Relaxed structures from a DFT study of Mg on In's site next to Zr on In's site in In2O3 (Ia-3)

They can include metastable forms and reference structures, such as a clean host or a free molecule. Learned potentials proposed many of the starting structures, and made any amorphous part.

A periodic cell (In62MgO96Zr, charge +1, net moment 1 μB), relaxed in HSE06:
160
Lattice="-10.1395 0 10.1395 -10.1395 0 -10.1395 0 -10.1395 -10.1395" pbc="T T T"
O -9.047 -9.012 -16.762
O -11.893 -8.811 -16.211
In -10.119 -7.528 -15.548
In -7.624 -9.793 -15.206
O -13.593 -8.922 -14.175
O -9.029 -8.561 -14.024
O -11.245 -6.621 -14.006
O -6.267 -9.025 -13.643
In -9.799 -10.135 -12.677
In -4.725 -10.136 -12.665
In -12.667 -7.596 -12.684
In -7.602 -7.607 -12.666
In -10.481 -5.059 -12.672
O -11.34 -9.024 -11.716
O -8.947 -6.184 -11.705
O -14.095 -8.579 -11.367
O -8.578 -8.944 -11.258
O -3.954 -8.57 -11.334
O -6.185 -6.638 -11.292
O -11.708 -6.265 -11.257
O -11.259 -3.509 -11.338
In -10.141 -7.604 -10.486
In -12.674 -9.792 -10.146
In -2.56 -9.777 -10.089
In -7.61 -5.418 -10.144
In -12.682 -4.73 -10.145
In -15.212 -7.603 -9.805
In -5.05 -7.626 -9.78
In -10.128 -2.557 -9.818
O -16.785 -8.948 -9.02
O -6.646 -8.924 -9.022
O -13.646 -6.269 -9.027
O -3.528 -6.232 -9.001
O -8.567 -3.885 -9.021
O -14.095 -3.508 -8.952
O -11.695 -1.214 -9.045
O -11.257 -8.572 -8.95
O -9.011 -6.638 -8.947
O -1.14 -8.571 -8.838
O -14.023 -9.023 -8.588
O -16.408 -6.187 -8.582
O -11.328 -3.955 -8.574
O -8.915 -1.132 -8.599
O -3.871 -8.985 -8.545
O -6.242 -6.139 -8.51
Mg -2.56 -7.549 -7.658
In -10.444 -0.03 -7.694
In -15.559 -10.135 -7.608
In -10.484 -10.135 -7.605
In -5.392 -10.124 -7.61
In -17.755 -7.599 -7.614
In -12.678 -7.604 -7.606
In -7.619 -7.616 -7.6
In -14.868 -5.074 -7.609
In -9.799 -5.077 -7.603
Zr -4.696 -5.103 -7.605
In -12.673 -2.54 -7.622
In -7.594 -2.546 -7.615
O -6.231 -3.997 -6.684
O -8.949 -9.026 -6.626
O -11.336 -6.188 -6.631
O -1.214 -6.193 -6.646
O -16.403 -3.955 -6.64
O -14.008 -1.138 -6.638
O -16.368 -8.58 -6.262
O -6.186 -8.564 -6.265
O -14.107 -6.642 -6.262
O -4.005 -6.561 -6.34
O -9.018 -3.494 -6.267
O -11.233 -1.475 -6.282
O -11.71 -8.943 -6.188
O -18.693 -6.255 -6.191
O -8.575 -6.26 -6.186
O -13.632 -3.875 -6.19
O -3.532 -3.885 -6.198
O -6.649 -1.203 -6.192
In -10.142 -7.608 -5.406
In -15.219 -2.546 -5.423
In -5.073 -2.51 -5.403
In -7.597 -9.797 -5.066
In -12.679 -5.418 -5.066
In -2.503 -5.412 -5.089
In -17.738 -4.72 -5.067
In -7.615 -4.728 -5.065
In -12.703 -0.426 -5.052
In -5.066 -7.585 -4.758
In -15.218 -7.605 -4.721
In -10.134 -2.529 -4.729
O -13.644 -8.94 -3.951
O -6.634 -6.26 -3.959
O -11.704 -3.871 -3.962
O -1.568 -3.863 -3.963
O -8.581 -1.19 -3.955
O -9.015 -8.573 -3.868
O -11.256 -6.64 -3.867
O -16.776 -6.264 -3.937
O -16.314 -3.51 -3.872
O -6.194 -3.502 -3.904
O -14.11 -1.575 -3.857
O -3.952 -1.559 -3.872
O -6.233 -9.014 -3.511
O -14.013 -6.182 -3.493
O -3.867 -6.189 -3.547
O -19.081 -3.954 -3.505
O -8.947 -3.953 -3.505
O -11.34 -1.131 -3.503
In -9.797 -10.135 -2.522
In -12.67 -7.613 -2.525
In -7.601 -7.603 -2.53
In -15.55 -5.078 -2.521
In -10.473 -5.082 -2.533
In -5.408 -5.07 -2.548
In -12.668 -2.551 -2.518
In -17.74 -2.538 -2.542
In -7.608 -2.533 -2.533
In -2.534 -2.524 -2.529
In -14.868 -0.004 -2.535
O -8.946 -6.195 -1.555
O -3.877 -3.956 -1.578
O -16.398 -1.121 -1.571
O -6.27 -1.113 -1.57
O -11.333 -9.029 -1.513
O -14.009 -3.961 -1.528
O -6.177 -6.634 -1.202
O -11.248 -3.519 -1.193
O -19.157 -1.574 -1.201
O -9.031 -1.562 -1.198
O -8.571 -8.947 -1.107
O -11.698 -6.282 -1.1
O -16.771 -3.879 -1.112
O -6.636 -3.876 -1.128
O -13.644 -1.204 -1.108
O -3.506 -1.187 -1.102
In -10.15 -7.623 -0.3
In -15.209 -2.542 -0.341
In -5.073 -2.532 -0.347
In -7.61 -5.408 -0.004
In -12.655 -4.749 -0.001
In -17.728 -0.348 -0.019
In -7.605 -0.338 0.001
In -10.139 -2.531 0.342
O -8.588 -3.877 1.117
O -11.715 -1.193 1.113
O -9.031 -6.634 1.202
O -16.309 -1.572 1.192
O -6.185 -1.555 1.193
O -14.147 -3.557 1.261
O -11.361 -3.941 1.565
O -8.95 -1.11 1.564
In -9.823 -5.067 2.54
In -12.668 -2.512 2.542
In -7.607 -2.53 2.532
O -14.022 -1.114 3.505
O -9.026 -3.501 3.875
O -11.259 -1.56 3.88
O -6.624 -1.186 3.949
In -12.671 -0.334 5.078
In -10.134 -2.527 5.416
O -8.568 -1.191 6.187
O -11.331 -1.103 6.642

A periodic cell (In62MgO96Zr), relaxed in HSE06:
160
Lattice="-10.1395 0 10.1395 -10.1395 0 -10.1395 0 -10.1395 -10.1395" pbc="T T T"
In -10.518 -10.102 -17.757
O -8.943 -9.029 -16.784
O -11.736 -8.934 -16.346
In -10.182 -7.622 -15.586
In -7.616 -9.791 -15.214
O -13.653 -8.936 -14.097
O -9.033 -8.571 -14.024
O -11.249 -6.642 -14.009
O -6.266 -9.024 -13.641
In -9.797 -10.135 -12.682
In -4.722 -10.137 -12.668
In -12.676 -7.604 -12.68
In -7.609 -7.608 -12.674
In -10.486 -5.071 -12.678
O -11.337 -9.024 -11.705
O -8.947 -6.185 -11.705
O -8.576 -8.945 -11.255
O -14.095 -8.573 -11.335
O -3.954 -8.568 -11.343
O -6.187 -6.637 -11.291
O -11.709 -6.264 -11.255
O -11.255 -3.505 -11.334
In -10.141 -7.605 -10.487
In -12.676 -9.79 -10.141
In -2.542 -9.767 -10.104
In -7.611 -5.415 -10.141
In -12.676 -4.725 -10.139
In -15.212 -7.602 -9.795
In -5.039 -7.626 -9.78
In -10.146 -2.525 -9.792
O -16.774 -8.947 -9.022
O -6.644 -8.926 -9.023
O -13.643 -6.265 -9.022
O -3.527 -6.235 -8.999
O -8.57 -3.877 -9.022
O -11.715 -1.199 -9.025
O -11.252 -8.57 -8.945
O -1.137 -8.551 -8.942
O -9.008 -6.637 -8.948
O -14.095 -3.505 -8.947
O -14.014 -9.025 -8.571
O -3.871 -8.991 -8.553
O -16.403 -6.185 -8.573
O -11.33 -3.959 -8.573
O -8.953 -1.11 -8.571
O -6.241 -6.142 -8.509
In -15.554 -10.136 -7.605
In -10.484 -10.137 -7.606
In -5.387 -10.126 -7.61
In -17.75 -7.602 -7.601
In -12.676 -7.602 -7.603
In -7.614 -7.617 -7.6
Mg -2.51 -7.631 -7.621
In -14.868 -5.068 -7.603
In -9.794 -5.07 -7.606
Zr -4.683 -5.123 -7.6
In -12.672 -2.535 -7.602
In -7.612 -2.528 -7.609
O -1.231 -6.2 -6.657
O -6.223 -3.999 -6.688
O -8.949 -9.028 -6.631
O -11.33 -6.186 -6.636
O -16.407 -3.954 -6.632
O -14.015 -1.126 -6.632
O -16.324 -8.579 -6.261
O -6.186 -8.568 -6.262
O -14.095 -6.638 -6.259
O -4.012 -6.577 -6.327
O -9.002 -3.508 -6.261
O -11.248 -1.573 -6.269
O -11.707 -8.947 -6.187
O -18.72 -6.269 -6.178
O -8.571 -6.266 -6.188
O -13.644 -3.88 -6.185
O -3.522 -3.896 -6.2
O -6.634 -1.209 -6.187
In -10.141 -7.607 -5.411
In -15.209 -2.531 -5.411
In -5.069 -2.523 -5.41
In -7.6 -9.798 -5.066
In -12.677 -5.413 -5.067
In -2.499 -5.434 -5.089
In -17.748 -4.732 -5.069
In -7.608 -4.73 -5.069
In -12.666 -0.322 -5.087
In -15.211 -7.605 -4.721
In -5.065 -7.6 -4.74
In -10.142 -2.531 -4.73
O -13.645 -8.946 -3.959
O -6.635 -6.262 -3.956
O -1.57 -3.875 -3.962
O -8.571 -1.196 -3.959
O -9.023 -8.573 -3.876
O -11.256 -6.635 -3.88
O -16.774 -6.264 -3.937
O -11.707 -3.876 -3.95
O -16.32 -3.508 -3.87
O -6.19 -3.507 -3.902
O -14.09 -1.56 -3.872
O -3.952 -1.567 -3.875
O -6.265 -9.02 -3.503
O -14.015 -6.183 -3.494
O -3.87 -6.181 -3.539
O -19.083 -3.956 -3.5
O -8.947 -3.954 -3.505
O -11.335 -1.112 -3.505
In -9.797 -10.138 -2.531
In -12.667 -7.613 -2.538
In -7.606 -7.605 -2.53
In -15.551 -5.074 -2.521
In -10.48 -5.074 -2.535
In -5.409 -5.071 -2.543
In -17.743 -2.535 -2.534
In -12.673 -2.53 -2.534
In -7.607 -2.533 -2.537
In -2.532 -2.53 -2.528
In -14.868 0.001 -2.537
O -11.336 -9.028 -1.573
O -8.948 -6.19 -1.561
O -3.877 -3.956 -1.572
O -16.403 -1.117 -1.562
O -6.266 -1.115 -1.57
O -14.013 -3.953 -1.533
O -6.181 -6.631 -1.197
O -11.255 -3.506 -1.193
O -19.163 -1.57 -1.194
O -9.025 -1.562 -1.196
O -8.572 -8.946 -1.113
O -11.704 -6.269 -1.122
O -16.773 -3.878 -1.109
O -6.636 -3.875 -1.125
O -13.648 -1.201 -1.101
O -3.502 -1.185 -1.109
In -10.15 -7.617 -0.321
In -15.212 -2.537 -0.337
In -5.067 -2.529 -0.344
In -7.61 -5.41 0.001
In -12.66 -4.749 -0.005
In -17.751 -0.343 0.003
In -7.604 -0.34 0.001
In -10.137 -2.535 0.342
O -8.587 -3.876 1.121
O -11.713 -1.193 1.115
O -9.019 -6.63 1.197
O -16.319 -1.57 1.197
O -6.187 -1.557 1.192
O -14.145 -3.558 1.26
O -11.356 -3.946 1.562
O -8.949 -1.112 1.565
In -9.825 -5.087 2.546
In -12.664 -2.522 2.539
In -7.607 -2.534 2.537
O -14.015 -1.124 3.501
O -9.031 -3.507 3.875
O -11.255 -1.566 3.877
O -6.632 -1.188 3.949
In -12.67 -0.342 5.075
In -10.136 -2.537 5.416
O -8.572 -1.195 6.187
O -11.331 -1.118 6.634

A periodic cell (In62MgO96Zr, charge +1, net moment 1 μB), relaxed in DD-r2SCAN (23.2% exact exchange):
160
Lattice="-10.079 0 10.079 -10.079 0 -10.079 0 -10.079 -10.079" pbc="T T T"
O -8.993 -8.958 -16.661
O -11.824 -8.751 -16.108
In -10.049 -7.476 -15.452
In -7.579 -9.735 -15.115
O -13.522 -8.876 -14.075
O -8.977 -8.509 -13.936
O -11.177 -6.587 -13.92
O -6.232 -8.975 -13.561
In -9.741 -10.074 -12.599
In -4.697 -10.075 -12.588
In -12.595 -7.553 -12.604
In -7.555 -7.563 -12.588
In -10.419 -5.031 -12.596
O -11.274 -8.973 -11.643
O -8.892 -6.145 -11.635
O -14.014 -8.525 -11.291
O -3.933 -8.518 -11.268
O -11.188 -3.489 -11.272
O -8.526 -8.889 -11.186
O -6.145 -6.599 -11.228
O -11.639 -6.23 -11.186
In -10.081 -7.559 -10.421
In -12.599 -9.734 -10.082
In -7.566 -5.386 -10.084
In -12.605 -4.701 -10.082
In -2.543 -9.718 -10.029
In -10.065 -2.544 -9.76
In -15.121 -7.557 -9.744
In -5.02 -7.582 -9.723
O -16.684 -8.892 -8.968
O -6.606 -8.87 -8.97
O -13.563 -6.231 -8.973
O -3.506 -6.199 -8.952
O -8.514 -3.861 -8.969
O -11.621 -1.208 -8.995
O -11.187 -8.52 -8.892
O -8.961 -6.599 -8.89
O -14.011 -3.483 -8.895
O -1.128 -8.518 -8.784
O -13.937 -8.972 -8.53
O -3.844 -8.934 -8.493
O -16.31 -6.146 -8.529
O -6.21 -6.104 -8.463
O -11.262 -3.932 -8.52
O -8.854 -1.124 -8.55
In -10.373 -0.029 -7.657
In -15.465 -10.074 -7.56
In -10.421 -10.074 -7.558
In -5.359 -10.063 -7.562
In -17.648 -7.554 -7.569
In -12.602 -7.558 -7.558
In -7.575 -7.572 -7.553
Mg -2.541 -7.5 -7.621
Zr -4.668 -5.074 -7.556
In -14.778 -5.041 -7.563
In -9.741 -5.046 -7.557
In -12.595 -2.52 -7.574
In -7.548 -2.53 -7.569
O -8.894 -8.975 -6.585
O -1.205 -6.156 -6.606
O -11.27 -6.148 -6.591
O -6.199 -3.974 -6.637
O -16.306 -3.933 -6.6
O -13.921 -1.125 -6.595
O -3.973 -6.534 -6.297
O -16.267 -8.528 -6.225
O -6.147 -8.512 -6.228
O -14.025 -6.601 -6.225
O -18.576 -6.216 -6.153
O -3.51 -3.859 -6.154
O -13.547 -3.846 -6.15
O -8.969 -3.47 -6.232
O -11.163 -1.452 -6.245
O -6.61 -1.197 -6.151
O -11.64 -8.888 -6.146
O -8.524 -6.224 -6.145
In -10.082 -7.562 -5.372
In -15.128 -2.532 -5.388
In -5.044 -2.494 -5.366
In -2.488 -5.383 -5.055
In -7.552 -9.739 -5.034
In -12.603 -5.384 -5.035
In -17.63 -4.691 -5.036
In -7.571 -4.7 -5.032
In -12.634 -0.423 -5.012
In -15.127 -7.56 -4.693
In -5.035 -7.546 -4.723
In -10.075 -2.511 -4.702
O -13.563 -8.884 -3.93
O -16.677 -6.229 -3.916
O -6.594 -6.225 -3.938
O -11.633 -3.843 -3.941
O -1.559 -3.841 -3.94
O -6.155 -3.481 -3.875
O -8.53 -1.184 -3.933
O -8.967 -8.521 -3.841
O -11.186 -6.598 -3.842
O -16.215 -3.49 -3.845
O -14.031 -1.573 -3.829
O -3.931 -1.55 -3.844
O -6.205 -8.964 -3.486
O -3.843 -6.15 -3.521
O -13.927 -6.143 -3.471
O -18.966 -3.935 -3.483
O -8.892 -3.93 -3.483
O -11.275 -1.12 -3.479
In -9.74 -10.074 -2.506
In -12.593 -7.567 -2.51
In -7.558 -7.558 -2.514
In -10.41 -5.051 -2.518
In -15.456 -5.047 -2.505
In -5.375 -5.04 -2.53
In -17.634 -2.523 -2.526
In -12.593 -2.537 -2.501
In -7.563 -2.517 -2.516
In -2.519 -2.509 -2.512
In -14.778 0 -2.518
O -3.851 -3.935 -1.567
O -16.3 -1.112 -1.562
O -6.234 -1.104 -1.559
O -11.268 -8.978 -1.506
O -8.891 -6.154 -1.545
O -13.923 -3.941 -1.519
O -6.138 -6.594 -1.195
O -11.177 -3.497 -1.187
O -19.044 -1.565 -1.196
O -8.979 -1.552 -1.191
O -8.521 -8.891 -1.095
O -11.629 -6.246 -1.091
O -16.671 -3.853 -1.101
O -6.596 -3.85 -1.116
O -13.561 -1.197 -1.097
O -3.484 -1.182 -1.091
In -10.09 -7.576 -0.297
In -15.116 -2.526 -0.339
In -5.042 -2.516 -0.343
In -7.563 -5.375 -0.003
In -12.578 -4.719 -0.001
In -17.618 -0.344 -0.02
In -7.559 -0.336 0.003
In -10.078 -2.515 0.341
O -8.535 -3.85 1.109
O -11.644 -1.188 1.106
O -8.978 -6.594 1.197
O -16.206 -1.563 1.189
O -6.143 -1.545 1.19
O -14.06 -3.532 1.252
O -11.294 -3.92 1.558
O -8.894 -1.1 1.557
In -9.762 -5.035 2.523
In -12.592 -2.497 2.529
In -7.561 -2.513 2.519
O -13.936 -1.106 3.487
O -8.974 -3.48 3.851
O -11.188 -1.552 3.857
O -6.585 -1.181 3.93
In -12.595 -0.332 5.05
In -10.074 -2.513 5.384
O -8.517 -1.186 6.149
O -11.266 -1.096 6.604

A periodic cell (In62MgO96Zr), relaxed in DD-r2SCAN (23.2% exact exchange):
160
Lattice="-10.079 0 10.079 -10.079 0 -10.079 0 -10.079 -10.079" pbc="T T T"
In -10.455 -10.042 -17.651
O -8.888 -8.979 -16.685
O -11.666 -8.88 -16.246
In -10.121 -7.576 -15.494
In -7.57 -9.733 -15.123
O -13.571 -8.883 -14.014
O -8.982 -8.519 -13.939
O -11.179 -6.603 -13.924
O -6.231 -8.974 -13.56
In -9.739 -10.075 -12.607
In -4.695 -10.077 -12.593
In -12.601 -7.559 -12.604
In -7.564 -7.562 -12.599
In -10.423 -5.041 -12.602
O -11.271 -8.974 -11.636
O -8.892 -6.146 -11.636
O -14.014 -8.522 -11.269
O -3.933 -8.517 -11.279
O -11.184 -3.485 -11.268
O -8.524 -8.89 -11.186
O -6.148 -6.599 -11.229
O -11.64 -6.23 -11.185
In -10.081 -7.56 -10.424
In -12.6 -9.733 -10.081
In -7.567 -5.382 -10.082
In -12.6 -4.698 -10.078
In -2.526 -9.71 -10.044
In -15.121 -7.558 -9.737
In -5.01 -7.583 -9.724
In -10.086 -2.511 -9.734
O -16.674 -8.892 -8.971
O -6.605 -8.872 -8.972
O -13.561 -6.23 -8.971
O -3.505 -6.202 -8.951
O -8.519 -3.852 -8.97
O -11.645 -1.194 -8.975
O -11.182 -8.519 -8.889
O -1.127 -8.5 -8.887
O -8.959 -6.598 -8.893
O -14.014 -3.485 -8.891
O -13.928 -8.975 -8.52
O -3.847 -8.941 -8.502
O -16.307 -6.146 -8.522
O -6.21 -6.107 -8.464
O -11.265 -3.938 -8.522
O -8.899 -1.1 -8.52
In -15.461 -10.076 -7.559
In -10.421 -10.077 -7.561
In -5.355 -10.066 -7.564
In -17.644 -7.557 -7.556
In -12.6 -7.557 -7.558
In -7.57 -7.574 -7.556
Mg -2.495 -7.587 -7.575
Zr -4.657 -5.092 -7.555
In -14.78 -5.039 -7.558
In -9.736 -5.04 -7.56
In -12.597 -2.52 -7.557
In -7.569 -2.512 -7.562
O -8.894 -8.978 -6.592
O -1.225 -6.161 -6.619
O -11.265 -6.147 -6.597
O -6.192 -3.975 -6.644
O -16.311 -3.934 -6.593
O -13.93 -1.118 -6.593
O -3.985 -6.546 -6.286
O -16.224 -8.527 -6.227
O -6.148 -8.517 -6.227
O -14.014 -6.599 -6.224
O -3.501 -3.869 -6.158
O -8.953 -3.488 -6.225
O -11.179 -1.564 -6.234
O -11.638 -8.892 -6.147
O -18.609 -6.235 -6.139
O -8.519 -6.231 -6.149
O -13.563 -3.855 -6.145
O -6.595 -1.203 -6.146
In -10.08 -7.562 -5.378
In -15.118 -2.518 -5.378
In -5.039 -2.507 -5.375
In -2.484 -5.403 -5.058
In -12.592 -0.321 -5.057
In -7.555 -9.741 -5.036
In -12.601 -5.381 -5.037
In -17.643 -4.705 -5.039
In -7.564 -4.703 -5.038
In -15.121 -7.56 -4.694
In -5.034 -7.557 -4.711
In -10.082 -2.516 -4.702
O -13.564 -8.891 -3.939
O -8.972 -8.522 -3.851
O -11.186 -6.596 -3.855
O -16.674 -6.229 -3.918
O -6.595 -6.228 -3.936
O -11.637 -3.851 -3.93
O -1.561 -3.851 -3.942
O -6.15 -3.486 -3.875
O -8.52 -1.192 -3.938
O -16.22 -3.487 -3.844
O -14.009 -1.552 -3.847
O -3.931 -1.557 -3.849
O -6.229 -8.97 -3.482
O -13.929 -6.144 -3.474
O -3.845 -6.142 -3.515
O -18.967 -3.936 -3.479
O -8.891 -3.934 -3.484
O -11.27 -1.103 -3.484
In -9.739 -10.078 -2.516
In -12.592 -7.567 -2.524
In -7.561 -7.56 -2.516
In -15.458 -5.044 -2.506
In -10.417 -5.044 -2.52
In -5.376 -5.042 -2.527
In -17.637 -2.521 -2.519
In -12.598 -2.516 -2.519
In -7.561 -2.518 -2.522
In -2.516 -2.515 -2.513
In -14.78 0 -2.522
O -11.271 -8.977 -1.563
O -8.892 -6.15 -1.553
O -3.851 -3.935 -1.562
O -16.308 -1.107 -1.553
O -6.23 -1.106 -1.561
O -13.928 -3.933 -1.526
O -6.141 -6.593 -1.192
O -11.184 -3.484 -1.189
O -19.052 -1.561 -1.189
O -8.975 -1.554 -1.192
O -8.521 -8.891 -1.104
O -11.635 -6.234 -1.113
O -16.673 -3.853 -1.099
O -6.596 -3.85 -1.115
O -13.565 -1.196 -1.092
O -3.48 -1.18 -1.1
In -10.09 -7.571 -0.319
In -15.121 -2.521 -0.336
In -5.037 -2.514 -0.341
In -7.564 -5.377 0.001
In -12.583 -4.721 -0.007
In -17.645 -0.341 0.003
In -7.558 -0.338 0.001
In -10.077 -2.52 0.339
O -8.535 -3.851 1.111
O -11.643 -1.188 1.105
O -8.967 -6.591 1.191
O -14.059 -3.531 1.249
O -16.22 -1.562 1.193
O -6.147 -1.549 1.187
O -11.289 -3.925 1.553
O -8.894 -1.103 1.555
In -9.767 -5.058 2.529
In -12.588 -2.507 2.524
In -7.562 -2.52 2.521
O -13.929 -1.115 3.481
O -8.98 -3.486 3.849
O -11.185 -1.557 3.852
O -6.593 -1.184 3.929
In -12.594 -0.34 5.045
In -10.076 -2.523 5.383
O -8.521 -1.19 6.148
O -11.266 -1.109 6.594

A periodic cell (In62MgO96Zr), relaxed in r2SCAN:
160
Lattice="-10.1569 0 10.1569 -10.1569 0 -10.1569 0 -10.1569 -10.1569" pbc="T T T"
In -10.537 -10.118 -17.788
O -8.96 -9.047 -16.815
O -11.764 -8.946 -16.378
In -10.201 -7.636 -15.615
In -7.629 -9.808 -15.24
O -13.675 -8.952 -14.122
O -9.051 -8.584 -14.048
O -11.267 -6.655 -14.034
O -6.278 -9.042 -13.663
In -9.814 -10.153 -12.704
In -4.731 -10.155 -12.69
In -12.698 -7.617 -12.702
In -7.622 -7.621 -12.696
In -10.504 -5.079 -12.7
O -11.358 -9.041 -11.728
O -8.962 -6.195 -11.727
O -14.12 -8.586 -11.355
O -3.962 -8.582 -11.364
O -11.272 -3.51 -11.354
O -8.589 -8.96 -11.274
O -6.197 -6.651 -11.312
O -11.731 -6.276 -11.275
In -10.159 -7.618 -10.505
In -12.698 -9.807 -10.159
In -7.625 -5.425 -10.159
In -12.697 -4.734 -10.156
In -2.547 -9.783 -10.121
In -15.238 -7.616 -9.812
In -5.048 -7.64 -9.797
In -10.164 -2.53 -9.808
O -16.804 -8.962 -9.039
O -6.656 -8.942 -9.04
O -11.27 -8.584 -8.96
O -1.142 -8.558 -8.954
O -9.027 -6.651 -8.963
O -13.665 -6.277 -9.039
O -3.528 -6.252 -9.016
O -8.583 -3.883 -9.038
O -14.12 -3.51 -8.961
O -11.737 -1.201 -9.043
O -14.037 -9.043 -8.585
O -3.875 -9.004 -8.562
O -16.432 -6.195 -8.587
O -11.351 -3.966 -8.587
O -8.969 -1.11 -8.584
O -6.255 -6.154 -8.524
In -15.581 -10.154 -7.618
In -10.503 -10.156 -7.619
In -5.396 -10.144 -7.623
In -17.781 -7.615 -7.614
In -12.698 -7.616 -7.616
In -7.628 -7.632 -7.615
Mg -2.517 -7.642 -7.634
In -14.893 -5.077 -7.616
In -9.811 -5.079 -7.619
Zr -4.692 -5.134 -7.613
In -12.693 -2.54 -7.615
In -7.626 -2.533 -7.62
O -1.237 -6.214 -6.676
O -6.236 -4.006 -6.701
O -8.964 -9.046 -6.644
O -11.351 -6.196 -6.649
O -16.436 -3.963 -6.644
O -14.038 -1.128 -6.645
O -16.352 -8.592 -6.273
O -6.196 -8.581 -6.274
O -14.121 -6.651 -6.271
O -4.013 -6.598 -6.341
O -9.021 -3.513 -6.272
O -11.266 -1.575 -6.281
O -11.729 -8.962 -6.196
O -18.753 -6.282 -6.187
O -8.584 -6.278 -6.199
O -13.666 -3.886 -6.194
O -3.528 -3.903 -6.206
O -6.647 -1.211 -6.196
In -10.158 -7.621 -5.421
In -15.235 -2.536 -5.42
In -5.078 -2.527 -5.419
In -7.613 -9.815 -5.075
In -12.699 -5.423 -5.076
In -2.501 -5.444 -5.099
In -17.779 -4.741 -5.078
In -7.622 -4.738 -5.078
In -12.688 -0.323 -5.097
In -15.238 -7.619 -4.729
In -5.073 -7.614 -4.749
In -10.16 -2.536 -4.738
O -13.667 -8.961 -3.967
O -6.647 -6.275 -3.966
O -11.729 -3.882 -3.958
O -1.574 -3.881 -3.97
O -8.585 -1.2 -3.967
O -9.04 -8.587 -3.882
O -11.274 -6.649 -3.886
O -16.804 -6.275 -3.945
O -16.346 -3.513 -3.875
O -6.199 -3.512 -3.908
O -14.115 -1.564 -3.878
O -3.96 -1.571 -3.88
O -6.276 -9.037 -3.508
O -14.038 -6.193 -3.499
O -3.875 -6.19 -3.545
O -19.114 -3.964 -3.504
O -8.961 -3.963 -3.51
O -11.356 -1.113 -3.51
In -9.813 -10.156 -2.535
In -12.689 -7.627 -2.543
In -7.619 -7.618 -2.535
In -15.578 -5.084 -2.525
In -10.498 -5.083 -2.539
In -5.418 -5.08 -2.548
In -17.772 -2.54 -2.538
In -12.695 -2.535 -2.538
In -7.62 -2.538 -2.542
In -2.535 -2.534 -2.532
In -14.893 0 -2.542
O -11.357 -9.046 -1.575
O -8.963 -6.2 -1.566
O -3.882 -3.964 -1.576
O -16.432 -1.118 -1.565
O -6.277 -1.116 -1.574
O -14.037 -3.962 -1.537
O -6.19 -6.645 -1.201
O -11.273 -3.511 -1.196
O -19.197 -1.575 -1.197
O -9.043 -1.567 -1.199
O -8.585 -8.961 -1.114
O -11.726 -6.282 -1.123
O -16.803 -3.884 -1.109
O -6.649 -3.881 -1.126
O -13.669 -1.204 -1.102
O -3.506 -1.188 -1.109
In -10.168 -7.631 -0.321
In -15.237 -2.542 -0.337
In -5.076 -2.534 -0.345
In -7.623 -5.42 0.001
In -12.682 -4.759 -0.005
In -17.781 -0.344 0.004
In -7.617 -0.342 0.001
In -10.155 -2.54 0.342
O -8.6 -3.883 1.122
O -11.735 -1.197 1.115
O -9.036 -6.643 1.199
O -16.346 -1.576 1.201
O -6.197 -1.562 1.195
O -14.169 -3.564 1.262
O -11.375 -3.954 1.566
O -8.964 -1.114 1.569
In -12.686 -2.528 2.544
In -7.62 -2.539 2.541
In -9.843 -5.097 2.55
O -14.038 -1.126 3.506
O -9.048 -3.512 3.881
O -11.273 -1.571 3.883
O -6.644 -1.191 3.956
In -12.692 -0.343 5.084
In -10.153 -2.542 5.426
O -8.585 -1.198 6.197
O -11.351 -1.119 6.647
